Computed values

BaI$_2$ (001) covered by CaI$_2$ (0001) by r2SCAN+rVV10 with HSE06 band edges -> band offset VBM(CaI$_2$) − VBM(BaI$_2$) -1.20 eV, band offset CBM(CaI$_2$) − CBM(BaI$_2$) -0.815 eV
Fd-3m Ge(100) on R-3m KLaTe2(01-12) by r2SCAN+rVV10 with HSE06 band edges -> band offset VBM(Ge) − VBM(KLaTe$_2$) 1.46 eV, band offset CBM(Ge) − CBM(KLaTe$_2$) 0.175 eV
Ge (100) covered by RbHoS$_2$ (0001), fit 2 by r2SCAN+rVV10 with HSE06 band edges (remark: 4f levels left out) -> band offset VBM(RbHoS$_2$) − VBM(Ge) -0.502 eV, band offset CBM(RbHoS$_2$) − CBM(Ge) 1.98 eV
Ba$_2$MgWO$_6$ (110) covered by GaAs (110) by r2SCAN+rVV10 with HSE06 band edges -> band offset VBM(GaAs) − VBM(Ba$_2$MgWO$_6$) 3.21 eV, band offset CBM(GaAs) − CBM(Ba$_2$MgWO$_6$) 0.224 eV
Fm-3m SrS(100) on I-43d Th3P4(100) by r2SCAN+rVV10 with HSE06 band edges -> band offset VBM(SrS) − VBM(Th$_3$P$_4$) -1.81 eV, band offset CBM(SrS) − CBM(Th$_3$P$_4$) 1.06 eV
Cu$_2$O (111) covered by LiNbO$_2$ (0001) by r2SCAN+rVV10 with HSE06 band edges -> band offset VBM(LiNbO$_2$) − VBM(Cu$_2$O) 1.01 eV, band offset CBM(LiNbO$_2$) − CBM(Cu$_2$O) 1.41 eV
Ge (110) covered by AlInP$_2$ (112) [zincblende (110)], fit 2 by r2SCAN+rVV10 with HSE06 band edges -> band offset VBM(AlInP$_2$) − VBM(Ge) -1.29 eV, band offset CBM(AlInP$_2$) − CBM(Ge) 0.224 eV
Pnma YF3(010) on F-43m AlP(110) by r2SCAN+rVV10 with HSE06 band edges -> band offset VBM(YF$_3$) − VBM(AlP) -5.59 eV, band offset CBM(YF$_3$) − CBM(AlP) 2.46 eV
ZrOS (110) covered by SrBiO$_3$ (010) by r2SCAN+rVV10 with HSE06 band edges -> band offset VBM(SrBiO$_3$) − VBM(ZrOS) -0.316 eV, band offset CBM(SrBiO$_3$) − CBM(ZrOS) -2.71 eV
BaZnF$_4$ (010) covered by BaO (100) by r2SCAN+rVV10 with HSE06 band edges -> band offset VBM(BaO) − VBM(BaZnF$_4$) 4.17 eV, band offset CBM(BaO) − CBM(BaZnF$_4$) 0.226 eV
Na$_2$S (110) covered by CdTe (110) by r2SCAN+rVV10 with HSE06 band edges -> band offset VBM(CdTe) − VBM(Na$_2$S) 1.73 eV, band offset CBM(CdTe) − CBM(Na$_2$S) -0.562 eV
CuInS$_2$ (101) covered by KErTe$_2$ (10$\bar{1}$4) by r2SCAN+rVV10 with HSE06 band edges (remark: 4f levels left out) -> band offset VBM(KErTe$_2$) − VBM(CuInS$_2$) 0.159 eV, band offset CBM(KErTe$_2$) − CBM(CuInS$_2$) 0.617 eV
P63mc CdSe(0001)A on Fm-3m Mg2Si(111) by r2SCAN+rVV10 with HSE06 band edges -> band offset VBM(CdSe) − VBM(Mg$_2$Si) -1.20 eV, band offset CBM(CdSe) − CBM(Mg$_2$Si) -0.283 eV
Fm-3m HfO2(110) on P-31m CdAs2O6(10-10) by r2SCAN+rVV10 with HSE06 band edges -> band offset VBM(HfO$_2$) − VBM(CdAs$_2$O$_6$) 0.848 eV, band offset CBM(HfO$_2$) − CBM(CdAs$_2$O$_6$) 2.06 eV
Al$_5$C$_3$N (0001) covered by MgTiO$_3$ (0001) by r2SCAN+rVV10 with HSE06 band edges -> band offset VBM(MgTiO$_3$) − VBM(Al$_5$C$_3$N) -2.94 eV, band offset CBM(MgTiO$_3$) − CBM(Al$_5$C$_3$N) 0.0248 eV
Fm-3m PbSe(100) on P-62m CaAgAs(10-10), fit 2 by r2SCAN+rVV10 with HSE06 band edges -> band offset VBM(PbSe) − VBM(CaAgAs) -0.920 eV
GaSb (110) covered by CuNbO$_3$ (110) by r2SCAN+rVV10 with HSE06 band edges -> band offset VBM(CuNbO$_3$) − VBM(GaSb) -1.87 eV, band offset CBM(CuNbO$_3$) − CBM(GaSb) -0.246 eV
BaTe$_2$ (101) covered by Bi$_2$OS$_2$ (001) by r2SCAN+rVV10 with HSE06 band edges -> band offset VBM(Bi$_2$OS$_2$) − VBM(BaTe$_2$) -0.701 eV, band offset CBM(Bi$_2$OS$_2$) − CBM(BaTe$_2$) -0.841 eV
AlSb (110) covered by Cu$_3$TaSe$_4$ (110) by r2SCAN+rVV10 with HSE06 band edges -> band offset VBM(Cu$_3$TaSe$_4$) − VBM(AlSb) -0.755 eV, band offset CBM(Cu$_3$TaSe$_4$) − CBM(AlSb) 0.0857 eV
ZnGa$_2$O$_4$ (110) covered by GaAs (110) by r2SCAN+rVV10 with HSE06 band edges -> band offset VBM(GaAs) − VBM(ZnGa$_2$O$_4$) 3.33 eV, band offset CBM(GaAs) − CBM(ZnGa$_2$O$_4$) 0.218 eV
Cmcm InI(010) on Pmn21 AgCd2GaS4(100) by r2SCAN+rVV10 with HSE06 band edges -> band offset VBM(InI) − VBM(AgCd$_2$GaS$_4$) 1.32 eV, band offset CBM(InI) − CBM(AgCd$_2$GaS$_4$) 0.507 eV
CsPbF$_3$ (100) covered by LiOH (001) by r2SCAN+rVV10 with HSE06 band edges -> band offset VBM(LiOH) − VBM(CsPbF$_3$) -2.25 eV, band offset CBM(LiOH) − CBM(CsPbF$_3$) 1.18 eV
InSb (110) covered by RbPrSe$_2$ (10$\bar{1}$4) by r2SCAN+rVV10 with HSE06 band edges (remark: 4f levels left out) -> band offset VBM(RbPrSe$_2$) − VBM(InSb) -1.20 eV, band offset CBM(RbPrSe$_2$) − CBM(InSb) 1.22 eV
Cu$_3$TaSe$_4$ (110) covered by CaPtF$_6$ (01$\bar{1}$2) by r2SCAN+rVV10 with HSE06 band edges -> band offset VBM(CaPtF$_6$) − VBM(Cu$_3$TaSe$_4$) -3.43 eV, band offset CBM(CaPtF$_6$) − CBM(Cu$_3$TaSe$_4$) -1.18 eV